DFT results

HSE06-D3(BJ)//r2SCAN+rVV10 predicts that HfCl4 adsorbed on a full inhibitor layer of butanethiol (bound by BuSH + NH2* → C4H9S* + NH3; 3.4 per nm²), less one molecule per cell, on dimerized Si(100)-(2×1) slab bearing one NH2 per dimer along one side of the row and one H per dimer along the other (supercell area of 1.18 nm²) (remark: not checked against measurements) has an energy of molecular adsorption, with negative values meaning bound of -1.68 eV.
transition-state theory on optB88-vdW//r2SCAN+rVV10 gives the reaction Mo(PhEt)2 → C16H19Mo* + H* (by C-H scission; Mo(PhEt)2 = bis(ethylbenzene)molybdenum) on amorphous MoO3 with 4.1 OH per nm² (a model of molybdenum's native oxide) (1.46 nm² cell, gas at 10 Pa) (remark: r2SCAN+rVV10 missed its lab check on sticking probabilities; a higher saddle may lie on the way; a lower path may exist; one patch of a glass that a learned potential made; with estimated vibrations) a log10 of the first-order rate constant for reaction of the adsorbed species, in s⁻¹, at 250 °C of -10.8.
transition-state theory on r2SCAN+rVV10 gives the reaction N-H* + Ru(EtCp)2 → N-Ru(EtCp)* + EtCpH (Ru(EtCp)2 = bis(ethylcyclopentadienyl)ruthenium) at a full inhibitor layer of 1,2-ethanedithiol (bound by ethanedithiol + NH2* → C2H5S2* + NH3; 3.4 per nm²) on amorphous Si3N4 with 4.3 NH2 and 4.3 NH per nm² (1.16 nm² cell, gas at 10 Pa) (remark: not checked against measurements; an unconfirmed saddle; crowded by its periodic images; its edge-sharing tetrahedra may be unusually reactive; one patch of a glass that a learned potential made; the reference layer relaxed to a lower form; the slab has a lower form; with estimated vibrations) a log10(A / s⁻¹) for the reaction from the adsorbed state at 250 °C of 12.9 and a log10 of the first-order rate constant for reaction of the adsorbed species, in s⁻¹, at 250 °C of -19.2.
r2SCAN+rVV10 gives tris(acetylacetonato)ruthenium adsorbed on amorphous Al2O3 with 7.2 OH per nm² (2.22 nm² cell) (remark: not checked against measurements; a lower, reacted state exists; one patch of a glass that a learned potential made; the slab has a lower form) an energy of molecular adsorption, with negative values meaning bound of -1.58 eV.
transition-state theory on optB88-vdW//r2SCAN+rVV10 gives tricarbonyl(trimethylenemethane)ruthenium adsorbed on a full inhibitor layer of (3-aminopropyl)triethoxysilane (bound by APTES → SiC9H22NO3* + ½ H2; 1.3 per nm²) on bare Ru(0001) (1.57 nm² cell, gas at 10 Pa) (remark: not checked against measurements; it binds more strongly between the inhibitors; with estimated vibrations) a log₁₀ of the equilibrium fractional surface coverage of the undissociated molecule at 250 °C, reactions excluded of -7.3.
transition-state theory on r2SCAN+rVV10 gives the reaction Co(CO)3(NO) → Co(CO)2(NO)* + CO* at a full inhibitor layer of aniline (bound by aniline → C6H6N* + ½ H2; 5.4 per nm²), less one molecule per cell, on bare Cu(111) surface (10 Pa gas pressure, 1.48 nm² cell) (remark: not checked against measurements; the product can fall back, so it assumes a further step that takes 1 s; the top may be a constrained point on the way into the layer; with estimated vibrations) a log10 of net reaction events per site per second at 150 °C, disregarding competing reactions of -21.7, a log10 of net reaction events per site per second at 250 °C, disregarding competing reactions of -20.0 and a log10 of net reaction events per site per second at 350 °C, disregarding competing reactions of -18.9.
r2SCAN+rVV10 gives tricarbonyl(trimethylenemethane)ruthenium adsorbed on a full inhibitor layer of aniline (bound by aniline + OH* → C6H6N* + H2O; 3.6 per nm²) on wurtzite CoO(0001) with 5.7 bridging OH per nm² (a model of native cobalt oxide) (supercell area of 1.40 nm²) a nearest-neighbor distance from the molecule's O to surface H of 2.19 Å, a h(Ru) of the precursor above the uppermost heavy atom of the unperturbed layer of 1.4 Å and a Q_Bader(adsorbate) of -0.03 e.
r2SCAN+rVV10 gives Si3H8 adsorbed on bare Ge(100), with buckled dimers (p(2×2)) (1.28 nm² cell) an energy of molecular adsorption, with negative values meaning bound of -0.78 eV.
HSE06-D3(BJ)//r2SCAN+rVV10 predicts that the reaction O-[C3H9Si]* + ZrCp(NMe2)3 → O-Zr(C5H5)(NMe2)2* + [C3H9Si]NMe2 (ZrCp(NMe2)3 = (cyclopentadienyl)tris(dimethylamido)zirconium) at a full inhibitor layer of (dimethylamino)trimethylsilane (bound by SiMe3(NMe2) + H* → SiC3H9* + C2H7N; 2.5 per nm²) on amorphous HfO2 with 6.7 OH per nm² (1.19 nm² cell) (remark: not checked against measurements; a higher saddle may lie on the way; from a constrained structure, not a true saddle; one patch of a glass that a learned potential made) has a saddle-point energy relative to the isolated reactants of 2.09 eV and an activation energy from the adsorbed state of 2.98 eV.
optB88-vdW//r2SCAN+rVV10 predicts that the reaction MoOCl3* + H2 → MoHOCl2* + HCl on Cu2O(100) surface with 5.6 bridging OH per nm² (a model of copper's native oxide), on which O-H* + MoOCl4 has given O-MoOCl3* + HCl, carrying that product (supercell area of 1.43 nm²) (remark: not checked against measurements; the precursor's own reaction is doubtful) has an activation energy from the adsorbed state of 1.09 eV, a saddle-point energy relative to the isolated reactants of 0.97 eV, an adsorbed-product state energy with respect to the isolated reactants of 0.94 eV, a reaction energy from the separated reactants to the separated products of 1.28 eV and a reaction energy for desorption of the gaseous product of 0.35 eV.
transition-state theory on rev-vdW-DF2//r2SCAN+rVV10 gives the reaction O-H* + Ru(tmm)(CO)3 → O-Ru(CO)3(tmm·H)* (Ru(tmm)(CO)3 = tricarbonyl(trimethylenemethane)ruthenium) at a full inhibitor layer of (dimethylamino)dimethyl(3,3,3-trifluoropropyl)silane (bound by SiMe2(C2H4CF3)(NMe2) + H* → SiC5H10F3* + C2H7N; 2.1 per nm²), less one molecule per cell, on OH-terminated amorphous SiO2 (4.1 OH nm⁻²) (10 Pa gas pressure, 1.45 nm² cell) (remark: not checked against measurements; one patch of a glass that a learned potential made; the slab has a lower form; with estimated vibrations) an activation energy of the reaction from the adsorbed state, from the local Arrhenius slope at 250 °C of 1.22 eV, a log10 of the first-order rate constant for reaction of the adsorbed species, in s⁻¹, at 250 °C of 0.4, a log10(k_rev/s⁻¹) at 250 °C of 2.7 and a log10(r_fwd / s⁻¹) per site at 250 °C, reverse reaction neglected of -8.4.
transition-state theory on optB88-vdW//r2SCAN+rVV10 predicts that MoOCl4 adsorbed on a full inhibitor layer of butanethiol (bound by BuSH → C4H9S* + ½ H2; 6.1 per nm²) on bare W(110) surface (supercell area of 1.48 nm²) (remark: not checked against measurements; each molecule is taken to wait as the bound ion; the adsorbed precursor is ionized, so this holds only at about one per cell; with estimated vibrations) has an Arrhenius desorption activation energy of the intact molecule at 400 °C of 1.61 eV, a common logarithm of k_des in s⁻¹ for the molecularly adsorbed species leaving intact at 250 °C of 1.0, a common logarithm of k_des in s⁻¹ for the molecularly adsorbed species leaving intact at 400 °C of 4.5 and a common logarithm of k_des in s⁻¹ for the molecularly adsorbed species leaving intact at 550 °C of 6.7.
r2SCAN+rVV10 gives tetrakis(dimethylamido)hafnium adsorbed on a full inhibitor layer of aniline (bound by aniline → C6H6N* + H*; 2.7 per nm²), less one molecule per cell, on adsorbate-free (010) face of NiSi (Miller indices referred to the Pnma cell with b shortest) (supercell area of 1.13 nm²) (remark: not checked against measurements; the slab has a lower form) an energy of molecular adsorption, with negative values meaning bound of -1.16 eV.
transition-state theory on r2SCAN+rVV10 predicts that the reaction Ru(EtCp)2 → C14H17Ru* + H* (by C-H scission, and then H2O leaves to the gas; Ru(EtCp)2 = bis(ethylcyclopentadienyl)ruthenium) at a full inhibitor layer of pyridine (bound by pyridine → pyridine*; 1.9 per nm²), less one molecule per cell, on amorphous RuO2 film on Ru(0001) bearing 3.8 OH/nm² (model of the native oxide on Ru) (10 Pa gas pressure, 1.57 nm² cell) (remark: not checked against measurements; one patch of a glass that a learned potential made; with estimated vibrations) has an Arrhenius desorption energy E_des of the gaseous product, T = 250 °C of 0.99 eV, a log10 A (s⁻¹) for desorption of the gaseous product at 250 °C of 13.3 and a lg(k_des/s⁻¹) for gaseous product desorption, T = 250 °C of 3.8.
transition-state theory on r2SCAN+rVV10 predicts that the reaction Ru(acac)3 → RuC15H21O6* (in which its C bonds to the surface's O; Ru(acac)3 = tris(acetylacetonato)ruthenium) on hydroxylated m-ZrO2(-111), bridging OH coverage 4.5 nm⁻² (10 Pa gas pressure, 1.33 nm² cell) (remark: this method missed its lab check on sticking probabilities; a lower, reacted state exists; crowded by its periodic images) has a log10(A / s⁻¹) for the reaction from the adsorbed state at 250 °C of 11.5 and a log10 of the first-order rate constant for reaction of the adsorbed species, in s⁻¹, at 250 °C of 6.5.
transition-state theory on rev-vdW-DF2//r2SCAN+rVV10 predicts that the reaction C5H13O2Si* + H2 → C5H14O2Si + H* at a full inhibitor layer of trimethoxy(propyl)silane (bound by Si(nPr)(OMe)3 + H* → SiC5H13O2* + CH4O; 1.8 per nm²) on TiN(111) capped by 1 ML O in the next-layer N positions, with one in three O bearing H (10 Pa gas pressure, 1.62 nm² cell) (remark: r2SCAN+rVV10 missed its lab check on layers' densities and losses; a lower path may exist; with estimated vibrations) has a log10 of the first-order rate constant for reaction of the adsorbed species, in s⁻¹, at 250 °C of -16.6.
transition-state theory on r2SCAN+rVV10 gives the reaction Hf(NMe2)4 → C8H23HfN4* + H* (by C-H scission; Hf(NMe2)4 = tetrakis(dimethylamido)hafnium) at a full inhibitor layer of pyridine (bound by pyridine → C5H4N* + H*; 3.8 per nm²), less one molecule per cell, on clean (001) surface of C54-TiSi2 (10 Pa gas pressure, 1.57 nm² cell) (remark: not checked against measurements; from a constrained structure, not a true saddle; its electronic state is in doubt; the slab has a lower form; with estimated vibrations) a log10 of the first-order rate constant for reaction of the adsorbed species, in s⁻¹, at 250 °C of -7.7, a log10(k_rev/s⁻¹) at 250 °C of 4.2 and a log10 of the reactive sticking coefficient at 250 °C of -18.7.
transition-state theory on optB88-vdW//r2SCAN+rVV10 gives the reaction Ru(tmm)(CO)3 → Ru(tmm)(CO)2* + CO* (Ru(tmm)(CO)3 = tricarbonyl(trimethylenemethane)ruthenium) at a full inhibitor layer of acetylacetone (enol) (bound by Hacac → C5H7O2* + ½ H2; 3.3 per nm²), less one molecule per cell, on bare Mo(110) surface (10 Pa gas pressure, 1.54 nm² cell) (remark: not checked against measurements; from a constrained structure, not a true saddle; the product can fall back, so it assumes a further step that takes 1 s; the top may be a constrained point on the way into the layer; the top may be too high; with estimated vibrations) a log10 of net reaction events per site per second at 150 °C, disregarding competing reactions of -4.4, a log10 of net reaction events per site per second at 250 °C, disregarding competing reactions of -5.3 and a log10 of net reaction events per site per second at 350 °C, disregarding competing reactions of -6.9.
rev-vdW-DF2//r2SCAN+rVV10 gives the reaction O-H* + Ru(EtCp)2 → O-Ru(EtCp)* + EtCpH (Ru(EtCp)2 = bis(ethylcyclopentadienyl)ruthenium) at a full inhibitor layer of (dimethylamino)trimethylsilane (bound by SiMe3(NMe2) + H* → SiC3H9* + C2H7N; 2.8 per nm²), less one molecule per cell, on wurtzite-phase ZnO(0001) hydroxylated to a coverage of 5.6 bridge-bonded OH per nm² (supercell area of 1.44 nm²) (remark: not checked against measurements; an unconfirmed saddle; the polar slab has an unscreened field) a saddle-point energy relative to the isolated reactants of 1.64 eV, an activation energy from the adsorbed state of 2.48 eV and an inhibitor-induced shift in transition-state energy (inhibited minus uninhibited surface, each at its best site) of 0.62 eV.
rev-vdW-DF2//r2SCAN+rVV10 gives HfCl4 adsorbed on a full inhibitor layer of butanethiol (bound by BuSH → C4H9S* + ½ H2; 7.0 per nm²), less one molecule per cell, on bare Rh(111) surface (supercell area of 0.99 nm²) (remark: not checked against measurements; its electronic state is in doubt; r2SCAN+rVV10's magnetism here may be an artefact; the reference layer relaxed to a lower form) an energy of molecular adsorption, with negative values meaning bound of -0.34 eV.
optB88-vdW//r2SCAN+rVV10 gives the reaction C5H13O3Si* + H* → C5H14O3Si at a full inhibitor layer of trimethoxy(propyl)silane (bound by Si(nPr)(OMe)3 + H* → SiC5H13O2* + CH4O; 2.0 per nm²) on native oxide of tungsten, modeled as amorphous WO3 with 4.1 OH per nm² (supercell area of 1.46 nm²) (remark: r2SCAN+rVV10 missed its lab check on layers' densities and losses; one patch of a glass that a learned potential made; other bonds change too; the reference surface relaxed to a lower form) a reaction energy including product desorption of 2.65 eV and a reaction energy for desorption of the gaseous product of 2.01 eV.
r2SCAN+rVV10 predicts that the reaction MoCl5 → MoCl4* + Cl* (opening one of the surface's Si-Ge bonds) on Si0.5Ge0.5(100) with OH on the Si end and H on the Ge end of each dimer, placed on alternate sides of the row (supercell area of 1.22 nm²) (remark: this method missed its lab check on barriers; one random arrangement of the alloy) has an activation energy from the adsorbed state of 1.06 eV and a saddle-point energy relative to the isolated reactants of -0.60 eV.
r2SCAN+rVV10 predicts that the reaction Ru(acac)2* + H2 → RuH(acac)* + Hacac on amorphous Ta2O5 with 4.7 OH per nm², carrying the product of O-H* + Ru(acac)3 → O-Ru(acac)2* + Hacac (supercell area of 1.27 nm²) (remark: not checked against measurements; a higher saddle may lie on the way; a structure isn't fully relaxed; an unconfirmed saddle; one patch of a glass that a learned potential made; the slab has a lower form) has a saddle-point energy relative to the isolated reactants of 0.68 eV.
transition-state theory on r2SCAN+rVV10 gives MoCl5 adsorbed on a full inhibitor layer of butanal (bound by butanal → C4H7O* + ½ H2; 6.1 per nm²) on bare Co(0001) surface (supercell area of 1.47 nm²) (remark: not checked against measurements; the adsorbed precursor is ionized, so this holds only at about one per cell; with estimated vibrations) an Arrhenius desorption activation energy of the intact molecule at 400 °C of 1.07 eV, a log10(A_des / s⁻¹) for molecular desorption at 400 °C of 16.8, a common logarithm of k_des in s⁻¹ for the molecularly adsorbed species leaving intact at 250 °C of 6.5, a common logarithm of k_des in s⁻¹ for the molecularly adsorbed species leaving intact at 400 °C of 8.8 and a common logarithm of k_des in s⁻¹ for the molecularly adsorbed species leaving intact at 550 °C of 10.3.
transition-state theory on ωB97M-V//r2SCAN+rVV10 gives the reaction O-H* + Ru(EtCp)2 → O-Ru(EtCp)* + EtCpH (Ru(EtCp)2 = bis(ethylcyclopentadienyl)ruthenium) at a full inhibitor layer of (dimethylamino)trimethylsilane (bound by SiMe3(NMe2) + H* → SiC3H9* + C2H7N; 2.5 per nm²) on NH2/OH/NH-terminated amorphous Si2N2O (1.7, 3.4 and 3.4 groups/nm², respectively) (10 Pa gas pressure, 1.18 nm² cell) (remark: not checked against measurements; from a constrained structure, not a true saddle; its edge-sharing tetrahedra may be unusually reactive; one patch of a glass that a learned potential made; the slab has a lower form; with estimated vibrations) a log10 of the first-order rate constant for reaction of the adsorbed species, in s⁻¹, at 250 °C of -34.4.